{"formula": "MoReS2Se2", "sg": "P-6m2", "case": "+1.5% biaxial strain in the (0001) plane", "xc": "r²SCAN+D3(BJ)", "density of states within about 0.2 eV of the Fermi level [states/eV per atom]": 0.598, "energy relative to the unstrained cell [meV/atom]": 4.301, "mean in-plane stress, positive in tension [GPa]": 1.951}
{"formula": "Ba₃Mg₂Bi₃", "sg": "P4̄m2", "xc": "SCAN", "remark": "doubtful: the average over energy may be far from the value at the Fermi level itself, and can even change the other way", "density of states within about 0.2 eV of the Fermi level [states/eV per atom]": 0.364}
{"formula": "Ti2TaVSi4", "sg": "Pmmm", "case": "-1.5% uniaxial strain along [010]", "xc": "MS2", "density of states within about 0.2 eV of the Fermi level [states/eV per atom]": 0.515}
{"formula": "ScNbSi₄", "sg": "F222", "xc": "PBEsol", "density of states within about 0.2 eV of the Fermi level [states/eV per atom]": 0.351}
{"formula": "Co₂NiCu", "sg": "R3m", "case": "(101̄0) in-plane biaxial strain of +2.4%", "xc": "r²SCAN", "density of states within about 0.2 eV of the Fermi level [states/eV per atom]": 0.829, "mean Fermi velocity [10⁵ m/s]": 3.484, "spin polarisation near the Fermi level [%]": -66.91, "largest spin moment on one atom [μB]": 1.876}
{"formula": "LiCa₂Tl", "sg": "Fm3̄m", "xc": "PBE+D3(BJ)", "density of states within about 0.2 eV of the Fermi level [states/eV per atom]": 0.513, "mean Fermi velocity [10⁵ m/s]": 3.500, "shear modulus (Hill average) [GPa]": 21.65, "Young's modulus (Hill average) [GPa]": 52.31, "elastic constant C11 [GPa]": 46.02, "elastic constant C12 [GPa]": 21.80}
{"formula": "Ba₂CoNiSe₄", "sg": "P4mm", "case": "with the lattice vectors of Ba₂CoNiS₄", "xc": "r²SCAN", "density of states within about 0.2 eV of the Fermi level [states/eV per atom]": 0.514}
{"formula": "InAuAl₂P₄", "sg": "Pmm2", "case": "with the lattice vectors of InGaAl₂P₄", "xc": "PBEsol", "density of states within about 0.2 eV of the Fermi level [states/eV per atom]": 0.502}
{"formula": "Ti₃Nb₂C₂N₃", "sg": "Imm2", "case": "(001) in-plane biaxial strain of -1.5%", "xc": "PBEsol", "density of states within about 0.2 eV of the Fermi level [states/eV per atom]": 0.384, "energy relative to the unstrained cell [meV/atom]": 8.826, "mean in-plane stress, positive in tension [GPa]": -9.398}
{"formula": "MoSiC₂", "sg": "P3m1", "xc": "r²SCAN", "density of states within about 0.2 eV of the Fermi level [states/eV per atom]": 0.434}
{"formula": "B₂NAs", "sg": "C2/m", "xc": "vdW-DF-cx", "density of states within about 0.2 eV of the Fermi level [states/eV per atom]": 0.145}
{"formula": "CaIn", "sg": "Pm3̄m", "case": "+2% strain applied along the [111] axis", "xc": "r²SCAN", "density of states within about 0.2 eV of the Fermi level [states/eV per atom]": 0.448, "mean Fermi velocity [10⁵ m/s]": 9.590, "energy relative to the unstrained cell [meV/atom]": 2.672, "uniaxial stress, positive in tension [GPa]": 1.549}
{"formula": "TaWS4", "case": "sheet, +1.5% uniaxial strain in its plane, at right angles to a shortest lattice vector", "xc": "PBE", "density of states within about 0.2 eV of the Fermi level [states/eV per atom]": 0.400, "energy relative to the unstrained cell [meV/atom]": 2.584, "uniaxial stress, positive in tension [N/m]": 1.848}
{"formula": "B2 PtAl", "sg": "Pm-3m", "xc": "WC", "density of states within about 0.2 eV of the Fermi level [states/eV per atom]": 0.332, "mean Fermi velocity [10⁵ m/s]": 10.10}
{"formula": "Pd₃Ag₂CuSn₂", "sg": "Pmm2", "xc": "LDA (VWN)", "density of states within about 0.2 eV of the Fermi level [states/eV per atom]": 0.388}
{"formula": "BaSrAl₇Ge", "sg": "P4mm", "xc": "PW91", "density of states within about 0.2 eV of the Fermi level [states/eV per atom]": 0.343}